Computed values

Formula & Symmetry & Case & observed & Theory & Remark & Result \\
\hline
Cu$_{3}$Si$_{4}$O$_{10}$(OH)$_{2}$ & P$\bar{1}$, #2 & - & - & r²SCAN+U+rVV10 & the magnetic order is undecided & site magnetic moment (max.) 0.75 Bohr magnetons; magnetisation μ$_{0M}$ 0.05 T; lowest energy among non-FM spin configurations, referenced to FM -3 meV per magnetic atom \\
Th$_{3}$SeS$_{2}$ & I4/mmm, #139 & - & - & DFT (r2SCAN) & - & average volume per atom 24.4 Å³ per atom \\
Os$_{2}$FeAl & P$\bar{3}$m1, #164 & - & - & DFT (r2SCAN) & - & density ρ 14.18 g/cm^3; energy relative to the most stable decomposition products 202 meV per atom; cohesive energy per atom 6.16 eV atom⁻¹; electronic density of states at the Fermi level N(E$_{F}$) 0.63 per eV per atom \\
Mg$_{3}$Al$_{3}$N$_{5}$ & R$\bar{3}$m, #166 & - & - & hybrid DFT (HSE06) & - & average volume per atom 11.2 Å³ per atom \\
Cu$_{4}$SnO$_{4}$ & P4/mmm, #123 & - & - & r²SCAN+rVV10 & - & total magnetic moment per atom 0.00 μB/atom \\
CoNiPd$_{4}$Si$_{3}$ & Amm2, #38 & - & - & DFT (r2SCAN) & - & bulk elastic modulus 172 GPa \\
HfTaC$_{2}$ & R$\bar{3}$m, #166 & - & Ta0.5Hf0.5C (alloy, rock salt, Fm-3m): density = 13.6 g/cm³ (X-ray diffraction) & DFT (r2SCAN) & - & density ρ 13.58 g/cm^3; energy relative to the most stable decomposition products -15 meV per atom; cohesive energy per atom 8.32 eV atom⁻¹; electronic density of states at the Fermi level N(E$_{F}$) 0.27 per eV per atom \\
BaGa$_{3}$SbO$_{5}$ & Cm, #8 & - & - & DFT (r2SCAN) & - & calculated minimum direct band gap 0.45 eV \\
LiSnPS & Pca2$_{1}$, #29 & - & - & G0W0 with the Wannier-Mott model (from r²SCAN) & with the binding by the Wannier-Mott model & calculated E$_{g}$^opt (G0W0+BSE) 2.95 eV; lowest direct excitonic transition energy from G₀W₀ and the Bethe–Salpeter equation 2.95 eV \\
Sr$_{5}$C$_{2}$Te & Cm, #8 & - & - & DFT (r2SCAN) & - & average volume per atom 38.3 Å³ per atom \\
AgCuPdO2 & C2/m & - & - & DFT (r2SCAN) & - & formation energy per atom -0.37 eV atom⁻¹ \\
ScTi$_{3}$O$_{6}$ & I2$_{1}$3, #199 & - & - & r²SCAN+U & - & density ρ 4.20 g/cm^3; energy relative to the most stable decomposition products 20 meV per atom \\
Fe$_{4}$AlGe$_{2}$Si$_{4}$ & P4/mmm, #123 & treated as non-magnetic & - & DFT (r2SCAN) & - & formation energy per atom -0.12 eV atom⁻¹ \\
Co$_{2}$Rh & I4/mmm, #139 & (101) surface plane & - & DFT (r2SCAN) & - & work function φ 4.41 eV \\
B-tantalum(V) oxide & C2/c, #15 & treated as non-magnetic & Ta2O5 (phase not stated): formation enthalpy = -2089.2 kJ/mol & r²SCAN+rVV10 & - & formation energy per atom -3.13 eV atom⁻¹ \\
NiTiTe$_{4}$ & P$\bar{3}$m1, #164 & - & - & r²SCAN+rVV10 & - & average volume per atom 25.1 Å³ per atom \\